| Formula | Space group | Case | Method | Result |
|---|---|---|---|---|
| BaAgI5Br | P1 | - | DFT-PBEsol | lowest optical phonon at the zone centre (negative if imaginary) 27.14 cm⁻¹ |
| LaNi2 | Fd-3m | on the lattice of LaRh2 | MACE-MPA-0 (machine-learned potential) | lowest optical phonon at the zone centre (negative if imaginary) 60.73 cm⁻¹ |
| CaBiS2Br | C2/m | +1% biaxial strain in the (010) plane | DFT-r2SCAN | lowest optical phonon at the zone centre (negative if imaginary) 30.52 cm⁻¹; mean electronic relative permittivity 5.522; long-wavelength refractive index (mean over directions) 2.350 |
| Li2SnSTe2 | P3m1 | - | DFT-HSE06 | lowest optical phonon at the zone centre (negative if imaginary) 29.99 cm⁻¹ |
| Sr3CaSe8 | P2 | +2.4% [001] uniaxial strain | DFT-PBEsol | lowest optical phonon at the zone centre (negative if imaginary) 50.55 cm⁻¹ |
| NbV3Ni8 | Immm | +1% biaxial strain in the (001) plane | DFT-r2SCAN | lowest optical phonon at the zone centre (negative if imaginary) -72.77 cm⁻¹ |
| Rh4Ni | I4/m | - | DFT-PBEsol | lowest optical phonon at the zone centre (negative if imaginary) 162.9 cm⁻¹ |
| cooperite (PtS) | - | -1.5% axial strain along [100] at fixed cross-section | DFT-HSE06 | lowest optical phonon at the zone centre (negative if imaginary) 113.2 cm⁻¹ |
| CsRb3TeHI | Imm2 | +4.5% shear strain between [100] and [010] | DFT-PBEsol | lowest optical phonon at the zone centre (negative if imaginary) 25.08 cm⁻¹; mean electronic relative permittivity 3.574; long-wavelength refractive index (mean over directions) 1.891 |
| InSiCN | P3m1 | - | DFT-r2SCAN | lowest optical phonon at the zone centre (negative if imaginary) 164.2 cm⁻¹; mean lattice thermal conductivity at 300 K 118.6 W/(m K); lattice thermal conductivity across the c axis at 300 K 131.0 W/(m K); mean lattice thermal conductivity at 300 K with a single isotope of each element 122.5 W/(m K) |
| Pb3Sn3SeS5 | Cm | - | DFT-r2SCAN | lowest optical phonon at the zone centre (negative if imaginary) 40.44 cm⁻¹ |
| LiZn2ScSe4 | I-42m | - | DFT-HSE06 | lowest optical phonon at the zone centre (negative if imaginary) 71.64 cm⁻¹ |